With r²SCAN, we obtain for trigonal CaAl12Si4O27 in P-3, trigonal (600 K) a lattice thermal conductivity of 5.0 W/(m K), an isotopically pure lattice thermal conductivity of 5.0 W/(m K), a lattice thermal conductivity in 100 nm grains of 4.4 W/(m K), a lattice thermal diffusivity of 1.2 mm²/s, an isochoric heat capacity of 4.07 MJ/(m³ K) and a heat capacity weighted anharmonic linewidth percent of frequency of 2.4.
Calculations on Ag3HfF7 in Cm with r²SCAN (remark: without LO-TO splitting) yield a top optical phonon of 555 cm-1.